Li₂CdSiS₄ (#82) by DFT-PBEsol (remark: without LO-TO splitting) -> maximum zone-center phonon frequency (no LO-TO splitting) 503 cm-1
(100)-oriented silver metagermanate surface (#36), t_film = 4.8 Å by DFT-PBEsol -> electron affinity 4.35 eV
MnPt3O6 (Cmmm), neutral Pt vacancy (6-fold site), 30-atom cell by HISS (remark: not the ground state) -> theoretical maximum gap around the Fermi energy 0.388 eV, theoretical E_gap (HOMO-LUMO) 0.000 eV, total magnetization of the cell 11 μB
(110)-oriented HfNb₂CN₂ surface (#107), t_film = 8.9 Å by DFT-PBEsol -> density of states within about 0.2 eV of the Fermi energy 0.415 states/eV per atom